First-principles data

r²SCAN predicts that La at the Σ3 (111)[1-10] symmetric tilt grain boundary in bcc Mo (one solute atom per 0.69 nm²) (remark: this method missed its lab check) has a segregation energy at the most stable site, relative to a substitutional site in bulk Mo (negative = favorable segregation) of -2.06 eV.